Calculated properties

surface of dried amorphous SiO$_{2}$, with exposed Si atoms under strain and 1.4 free OH per square nanometre, Hf atom (in C11H13Hf; bonded to 11 C, and to O of the surface) of reacted HfCp2Me2 (split into C11H13Hf (on O) and CH3 (on Si)), adsorption density 0.69 nm⁻² by r²SCAN+rVV10 (remark: one small patch, and a learned potential made the glass; the surface is metastable, as it has a lower form; other products may be lower) → shortest Hf-C bond distance 2.25 Å, length of the longest hafnium–carbon bond 2.53 Å, adsorbate–surface Hf–O bond length 1.96 Å, height z (z = 0 at the top heavy atom of the adsorbate-free surface) 1.7 Å